Calculated properties

Within HSE06 (relaxed in HSE06), O interstitial in amorphous In-Ga-Zn-O (In:Ga:Zn = 1:3:2) (at a site where it rests at charge 0 as a peroxide ion, with O bonded to Ga at 1.89 Å, In at 2.13 Å, and O bonded to Ga at 1.93 Å, In at 2.55 Å) (remark: a learned potential made the glass; not checked against measurements, and a related check on crystals missed; the RPA puts such levels lower in energy; one site in one model) is found to have a (0/2-) transition level below the conduction band of 1.24 eV.